DFT results

| Crystal | Space group | Functional | Remark | Result |
|---|---|---|---|---|
| CsLuSe2 | R-3m, no. 166 | r²SCAN+rVV10 | without LO-TO splitting | top zone-centre optical mode 175 cm⁻¹ |
| SrAu2SiS4 | I222, no. 23 | r²SCAN+rVV10 | has imaginary modes | minimum phonon frequency (negative if imaginary) -13 cm⁻¹; highest phonon frequency ω_max 522 cm⁻¹; zone-center wavenumber νLO of the highest longitudinal mode 519 cm⁻¹ |